Computed values

BiSbTe₃, Pb_Sb in a sheet, with 25% lead and +3% equibiaxial strain in the sheet plane
functional: DFT (PBEsol)
work function φ: 5.27 eV

iron pyrite (FeS₂), Ir_Fe, 1/8 substitution
functional: DFT (PBE)
cell length a: 5.441 Å
average bond length at the dopant site (6 nearest neighbors): 2.348 Å
relative change in volume per atom: 2.046 %

YScSi2O7 (C2)
functional: MACE-MPA-0 (machine-learned potential)
volume: 12.5 Å3/atom

Th₂Zn (I4/mcm, no. 140)
functional: WC
average DOS within approximately ±0.4 eV of the Fermi level: 1.159 states/eV per atom

A7 elemental antimony, Te_Sb, 1/32 substitution
functional: r2SCAN meta-GGA
average DOS within approximately ±0.4 eV of the Fermi level: 0.223 states/eV per atom

Fe₃Co (010) (Immm, no. 71), 5.9-Å-thick slab
functional: r2SCAN meta-GGA
magnetic moment: 2.54 μB/atom

HfMoSi₂C₄ (P3m1, no. 156), Fe_Mo, 1/4 substitution
functional: DFT (PBEsol)
remark: doubtful: it includes the strain energy of another functional's geometry
substitution energy: -0.01 eV

LiCoAs (P4/nmm)
functional: DFT-LDA
average DOS within approximately ±0.4 eV of the Fermi level: 0.686 states/eV per atom

CoPtNi (P3m1, no. 156)
functional: SevenNet-l3i5 (machine-learned potential)
frequency of the lowest Γ-point optical mode (negative values denote imaginary frequencies): 78.94 cm-1

C54 titanium digermanide (001), 8.8-Å-thick slab
functional: DFT (PBE)
γ_surf: 1.52 J/m^2

matlockite-type PbFBr (100), 6.2-Å-thick slab
functional: HSE06@PBE
valence band maximum below the vacuum level: 6.51 eV

InBP₂ (R3m, no. 160)
functional: PET-MAD-S 1.6 (machine-learned potential)
B0: 88 GPa

Ga₂PAs (P4̄m2, no. 115)
functional: PET-OMat-S (machine-learned potential)
volume: 22.3 Å3/atom

fluorite-type AuIn₂ (111), 15.1-Å-thick slab
functional: PBE+D3(BJ)
average DOS within approximately ±0.2 eV of the Fermi level: 0.406 states/eV per atom

MoSeTe (P3̄m1, no. 164)
functional: DFT-LDA
calculated minimum direct band gap: 1.262 eV

lead(II) selenide (PbSe) (Cmcm, no. 63), 2D slab, N = 4 layers
functional: rev-vdW-DF2
average nearest-neighbour interatomic distance: 2.838 Å
thickness excluding van der Waals radii: 20.82 Å
average layer spacing d_avg: 5.991 Å

Ni3Sn2Sb2 (C2/m)
functional: DFT (PBEsol)
cell length a: 12.11 Å
lattice constant b: 4.018 Å
unit-cell edge length c: 5.303 Å
mass per unit volume: 8.771 g cm⁻³
average nearest-neighbour interatomic distance: 2.574 Å
conventional unit cell angle β: 105.3 °

ZnCdHg₂S₃Se (Pmm2, no. 25)
functional: DFT-LDA
remark: doubtful: the gap is so narrow that the bands may be crossed or inverted
calculated band gap: 0.04 eV

ZrHfN2 (P4/mmm), (110) surface, 4.5 Å film
functional: DFT-LDA
work function φ: 2.43 eV

3R-molybdenum(IV) selenide (R3m, no. 160), 2D slab, N = 2 layers
functional: r2SCAN+rVV10
remark: doubtful
E_vac − E_CBM: 4.07 eV

rhombohedral germanium monotelluride (112̄0), 10.6-Å-thick slab
functional: DFT (PBEsol)
valence band maximum below the vacuum level: 4.89 eV

AuSbTe₂ (R3m, no. 160)
functional: DFT (PBE)
cell length a: 4.243 Å
unit-cell edge length c: 21.47 Å
mass per unit volume: 8.542 g cm⁻³
average nearest-neighbour interatomic distance: 2.911 Å
shortest interatomic contact: 2.818 Å

OsRuAs₄ (P2/m, no. 10), Vac_As⁰ (next to 1 As, 1 Os and 2 Ru), 24-atom simulation cell, with respect to the elemental phases
functional: SevenNet-0 (machine-learned potential)
formation energy: 2.02 eV

InBAsBi (R3m, no. 160)
functional: DFT (PBE)
average DOS within approximately ±0.4 eV of the Fermi level: 0.101 states/eV per atom